Simulation summary

Fe2PtNi9 in P4/mmm, -1% uniaxial strain along [100] / GGA-PBE / average DOS within approximately ±0.4 eV of the Fermi level: 1.091 states/eV per atom / electron spin polarization in an energy window around E_F: -54.31 % / highest spin moment of any atom: 2.892 μ_B / elastic strain energy: 0.562 meV atom⁻¹ / uniaxial stress (tension positive): -1.493 GPa
FeCuSeTe in R3m, rhombohedral / PET-OMat-S (machine-learned potential) / C44: 30.29 GPa / Poisson's ratio (Voigt–Reuss–Hill average): 0.333 / polycrystalline P-wave velocity: 3.691 km/s / S-wave velocity of the polycrystalline material: 1.849 km/s / θ_D from the mean sound velocity: 232.2 K
MnVHf in Imma, orthorhombic / GGA-PBE / average DOS within approximately ±0.2 eV of the Fermi level: 0.664 states/eV per atom
CrAgCs2Cl6 in P-3m1, trigonal, +2% uniaxial strain along [11-20] / HSE / calculated energy band gap: 3.09 eV
zinc-blende BiGa / GGA-PBEsol / average DOS within approximately ±0.2 eV of the Fermi level: 0.130 states/eV per atom
ordered W0.25Mo0.75S2 in P-6m2, hexagonal, +0.5% biaxial strain in the (0001) plane / PBE+D3(BJ) / electron effective mass: 0.61 m₀
FeZnTe2 in R3m / SevenNet-0 (machine-learned potential) (remark: not the ground state; without LO-TO splitting) / top zone-centre optical mode: 205 cm⁻¹
SnHfO4 in P-4m2, tetragonal / GGA-PBEsol / heat of formation: -2.57 eV per atom